DFT results

Compound & Symmetry & Case & Theory & Remark & Result \\
\hline
MgZnSe2 & P-4m2 & Cd on Mg's site, an ordered alloy & HSE06 hybrid DFT & - & d_min(Cd–Se), q = 0 2.60 Å; Cd off-site displacement, q = 0 0.01 Å \\
ferroelectric LiTaO3 & - & niobium substituting for tantalum & HSE06 hybrid DFT & less sure for a partly filled d or f shell; the host's gap is unsure & ε(0/−) − Ev 4.86 eV; Ec − ε(0/−) 0.57 eV \\